Computed values

## Cd2Be2S3Se (space group R3m), -1.5% uniaxial strain along [1-100]
r²SCAN results
remark: without LO-TO splitting
highest zone-center phonon: 615 cm-1

## Al2Te5 (space group Cmc2_1), biaxially strained by -1% in the (001) plane
r²SCAN+D3(BJ) results
theoretical smallest direct gap: 1.494 eV

## BeZn3Te4 (space group P-43m), -3% biaxial strain in the (001) plane
PBEsol results
energy relative to the unstrained cell: 12.39 meV/atom
mean in-plane stress, positive in tension: -2.494 GPa

## TaPSe (space group Immm)
BEEF-vdW results
volume: 17.8 Å³/atom